Computed values

TlMoHCl6 (P1) was studied in r2SCAN+U+rVV10, where its occupation n_3p per Cl atom equals 5.3 and its barycentre of the filled part of the Cl 3p band referenced to the valence band edge E$_v$ equals -2.28 eV. Within r2SCAN, monoclinic Ca$_3$Zn$_4$Ge$_2$ (C2/m, #12) is found to have an occupation n_3d per Zn atom of 10, a DOS-weighted average of E − E$_F$ over occupied Zn 3d states of -7.53 eV, an occupation n_4s per Ge atom of 1.7, a DOS-weighted average of E − E$_F$ over occupied Ge 4s states of -8.50 eV, an occupation n_4p per Ge atom of 4.3 and a DOS-weighted average of E − E$_F$ over occupied Ge 4p states of -2.24 eV. Within r2SCAN, orthorhombic Mg$_2$HfIn$_4$ (Cmmm, #65) is found to have an occupation n_5d per Hf atom of 3.4, a DOS-weighted average of E − E$_F$ over occupied Hf 5d states of -1.85 eV, an occupation n_5s per In atom of 1.2, a DOS-weighted average of E − E$_F$ over occupied In 5s states of -5.72 eV, an occupation n_5p per In atom of 2.4 and a DOS-weighted average of E − E$_F$ over occupied In 5p states of -2.91 eV. Within r2SCAN+rVV10, trigonal Nb$_3$SI$_3$Br$_3$Cl (P3m1, #156) is found to have an occupation n_4d per Nb atom of 4.0, a barycentre of the filled part of the Nb 4d band referenced to the valence band edge E$_v$ of -2.35 eV, an occupation n_3p per S atom of 4.3, a barycentre of the filled part of the S 3p band referenced to the valence band edge E$_v$ of -3.26 eV, an occupation n_5p per I atom of 5.2 and a barycentre of the filled part of the I 5p band referenced to the valence band edge E$_v$ of -2.47 eV. Within r2SCAN+rVV10, monoclinic ordered Sr$_{0.5}$Ca$_{0.5}$At$_2$ (P2/m, #10) is found to have an occupation n_6p per At atom of 5.7 and a barycentre of the filled part of the At 6p band referenced to the valence band edge E$_v$ of -1.31 eV. Within r2SCAN+U, tetragonal NaLiUF$_6$ (P4$_2$nm, #102) is found to have an occupation n_6d per U atom of 1.1, a barycentre of the filled part of the U 6d band referenced to the valence band edge E$_v$ of -5.68 eV, an occupation n_5f per U atom of 2.7, a barycentre of the filled part of the U 5f band referenced to the valence band edge E$_v$ of -1.21 eV, an occupation n_2p per F atom of 5.5 and a barycentre of the filled part of the F 2p band referenced to the valence band edge E$_v$ of -4.86 eV. Within r2SCAN, Ca2Au3Bi (Pmm2) is found to have an occupation n_5d per Au atom of 9.8, a DOS-weighted average of E − E$_F$ over occupied Au 5d states of -4.42 eV, an occupation n_6s per Bi atom of 1.9, a DOS-weighted average of E − E$_F$ over occupied Bi 6s states of -11.11 eV, an occupation n_6p per Bi atom of 4.0 and a DOS-weighted average of E − E$_F$ over occupied Bi 6p states of -2.73 eV. orthorhombic YbRuB$_4$ (Pbam, #55) was studied in r2SCAN, where its occupation n_2p per B atom equals 2.4 and its DOS-weighted average of E − E$_F$ over occupied B 2p states equals -4.58 eV. Within r2SCAN+rVV10, triclinic C$_{18}$H$_{16}$FeNO$_3$Re (P$\bar{1}$, #2) is found to have an occupation n_3d per Fe atom of 6.7, a barycentre of the filled part of the Fe 3d band referenced to the valence band edge E$_v$ of -0.59 eV, an occupation n_2p per C atom of 2.8, a barycentre of the filled part of the C 2p band referenced to the valence band edge E$_v$ of -5.17 eV, an occupation n_2p per O atom of 4.6 and a barycentre of the filled part of the O 2p band referenced to the valence band edge E$_v$ of -4.20 eV. C9H12N2O4 (Cc) was studied in r2SCAN+rVV10, where its occupation n_2p per N atom equals 3.6 and its barycentre of the filled part of the N 2p band referenced to the valence band edge E$_v$ equals -6.17 eV. cubic Nb$_6$InSb (Pm$\bar{3}$, #200) was studied in r2SCAN, where its occupation n_4d per Nb atom equals 4.3, its DOS-weighted average of E − E$_F$ over occupied Nb 4d states equals -1.73 eV, its occupation n_5s per In atom equals 1.0, its DOS-weighted average of E − E$_F$ over occupied In 5s states equals -6.48 eV, its occupation n_5p per In atom equals 2.4 and its DOS-weighted average of E − E$_F$ over occupied In 5p states equals -2.42 eV. trigonal Rb$_3$Na(BO$_3$)$_2$ (P$\bar{3}$m1, #164) was studied in r2SCAN, where its occupation n_4p per Rb atom equals 6.0, its barycentre of the filled part of the Rb 4p band referenced to the valence band edge E$_v$ equals -8.94 eV, its occupation n_2p per B atom equals 1.0, its barycentre of the filled part of the B 2p band referenced to the valence band edge E$_v$ equals -3.34 eV, its occupation n_2p per O atom equals 4.9 and its barycentre of the filled part of the O 2p band referenced to the valence band edge E$_v$ equals -1.91 eV. Within r2SCAN+rVV10, Cs2PbCu2Br6 (C2/m) is found to have an occupation n_5p per Cs atom of 6.0, a barycentre of the filled part of the Cs 5p band referenced to the valence band edge E$_v$ of -8.16 eV, an occupation n_6s per Pb atom of 2.0, a barycentre of the filled part of the Pb 6s band referenced to the valence band edge E$_v$ of -7.48 eV, an occupation n_6p per Pb atom of 1.4 and an occupation n_3d per Cu atom of 9.8. Within r2SCAN, monoclinic Rb$_2$UB$_2$O$_7$ (C2/c, #15) is found to have an occupation n_2p per B atom of 1.1, a barycentre of the filled part of the B 2p band referenced to the valence band edge E$_v$ of -4.24 eV, an occupation n_2p per O atom of 4.7 and a barycentre of the filled part of the O 2p band referenced to the valence band edge E$_v$ of -2.32 eV. monoclinic NbOBr$_2$ (C2, #5) was studied in r2SCAN+rVV10, where its occupation n_4d per Nb atom equals 3.2, its barycentre of the filled part of the Nb 4d band referenced to the valence band edge E$_v$ equals -3.22 eV, its occupation n_2p per O atom equals 4.7, its barycentre of the filled part of the O 2p band referenced to the valence band edge E$_v$ equals -4.02 eV, its occupation n_4p per Br atom equals 5.2 and its barycentre of the filled part of the Br 4p band referenced to the valence band edge E$_v$ equals -2.99 eV. Within r2SCAN, tetragonal Ni$_5$InSe (P4/mmm, #123) is found to have an occupation n_4p per Se atom of 4.5 and a DOS-weighted average of E − E$_F$ over occupied Se 4p states of -6.56 eV.